Calculated properties

Formula  Symmetry  System  Functional  Remark  Result
the gas-phase protolysis Ti(NH2)2F2 + NH3 → Ti(NH2)3F + HF  -  -  ωB97X-D3(BJ)  -  reaction entropy change ΔS at 298 K and a pressure of 1 bar -12.1 J/(mol K); reaction zero-point energy change ΔE$_{ZPE}$ -5.3 kJ/mol
O at the Σ5 (210)[001] symmetric tilt grain boundary in fcc Au  -  most stable site, one solute atom per 0.76 nm²  r2SCAN  -  distance from the O solute to the nearest Au atom 2.15 Å; Bader charge on the O solute atom -0.87 e; atomic volume of the O solute (Voronoi) 14.6 Å^3
w-AlN  -  substitutional Ge impurity at the Al site paired with a substitutional Zr impurity at the Al site, charge 0, atom: Zr with 4 N at 2.01 to 2.14 Å, part of the defect  r2SCAN  -  ground-state q$_{Bader}$(Zr) 2.24 e
the reaction Co(CO)3(NO)* → Co(CO)3* + NO* on Si-terminated CoSi2(111) precovered with 5.4 N per nm²  -  1.12 nm² cell  harmonic transition-state theory on RPBE//rev-vdW-DF2  the layer has a lower arrangement that the search missed; the barrier may be too high, as the path starts above the reactants' lowest state; the saddle has no imaginary mode on a rigid slab; the surface itself rearranges; the layer rearranges into a higher form than its reference, and a lower one may exist; may include a further rebuilding of the surface; the layer is metastable  log10 of the reactive sticking probability at 300 °C, assuming no blocking by the layer -14.5
alpha-quartz SiO$_2$  #154  substitutional Al impurity at the Si site paired with a substitutional S impurity at the O site, charge +2, spin 1/2, about C1 symmetry, nucleus: O with 1 Si at 1.61 Å and 1 Al at 1.68 Å, 2.82 Å from the atom with the most spin  r²SCAN on HSE06 geometries  in a test radical the isotropic part was over 25% off the all-electron value  isotropic hyperfine interaction with the oxygen-17 nucleus -16.3 MHz; ¹⁷O dipolar hyperfine coupling T (A∥ = a$_{iso}$ + 2T) -6.38 MHz
a shorted capacitor of polar (Pca21) Hf0.5Zr0.5O2 (001) between N-ended TiN(111) electrodes  -  8 cation planes thick, ordered alloy, rock-salt TiN strained to fit the film, abrupt single-domain model, polarization counted from cubic fluorite, with 1 O added for each outermost cation at its top interface  RPBE on r²SCAN+rVV10 geometries  not checked against measurements; an electrode reconstructed  energy difference between the two polarisation directions (upward minus downward) -0.72 J/m²
Al$_{0.67}$Sc$_{0.33}$N, layered hexagonal, buckling suppressed by constraint, Y dopant on 16.7% of cation sites  -  film constrained in plane to the (0001) net of the wurtzite phase, equibiaxial strain -1%, alloy modeled by one Al$_{24}$Sc$_{16}$Y$_8$N$_{48}$ SQS  r2SCAN  not checked against measurements  unit-cell edge length a 3.370 Å; unit-cell parameter c 4.715 Å
Ni$_2$Si  #62  one added atom of niobium, kick-out configuration on an Ni site  r2SCAN  -  QTAIM atomic charge q(Nb) 1.19 e; atomic magnetic moment of niobium 0 Bohr magnetons; relaxation volume 27.3 Å^3; minimum Nb-Si distance 2.52 Å; minimum Nb-Ni distance 2.65 Å
F at the Σ11 (332) symmetric tilt boundary about [1$\bar{1}$0] in fcc Cu  -  solute in place of Cu, solute density per area 0.83 nm⁻²  r²SCAN + Landauer transport  this method missed its lab check on pure metals' clean boundaries; may not be converged  impurity-induced excess boundary resistance (resistance × area) 0.090 fΩ m²; specific resistance 0.273 fΩ m²; average probability of electron reflection 23.4 %; area-normalised Landauer conductance, G/A 0.8588 ×10¹⁵ S/m²
H loss from cyclo[CH$_2$CH$_2$CH$_2$CH$_2$CH$_2$CH$_2$CH$_2$CH]* to the surface, giving cyclo[CH$_2$CH$_2$CH$_2$CH$_2$CH$_2$CH$_2$CHCH]* + H*, on Pt(111)  -  -  rev-vdW-DF2  not checked against measurements  ΔE$_{rxn}$ (species adsorbed separately) -0.43 eV
amorphous InGaZnO_x (In/Ga/Zn molar ratio 2/3/1)  -  O atom (bonded to 1 In and 2 Ga; 3.38 Å from the defect) at an O vacancy holding one H (charge -1; as H on metal; the missing O was bonded to 2 In and 2 Ga; nearest metals In at 1.6 Å, In at 2.1 Å, Ga at 2.2 Å, Ga at 2.3 Å and Zn at 3.4 Å)  r2SCAN  not checked against measurements; a learned potential made the glass; metals trap two of the electrons, and in HSE06 such forms are almost never as stable as charge +1; without the cell's charged background, about 0.2 eV higher per unit of positive charge; with the core hole its sign may differ  ΔE$_B$(O 1s, initial state) with respect to the pristine-film O average 0.04 eV; initial-state oxygen 1s core-electron binding energy minus that of the same atom without the defect 0.06 eV
interstitial Zn in amorphous MgSiO$_3$  -  charge 0 e, most stable site in each amorphous cell, cell-averaged  PBEsol on r²SCAN geometries  not checked against measurements; a learned potential made the glass  formation energy in the Zn-rich limit (bulk Zn reference) 1.22 eV; solution energy with a gas-phase Zn atom as reference -0.36 eV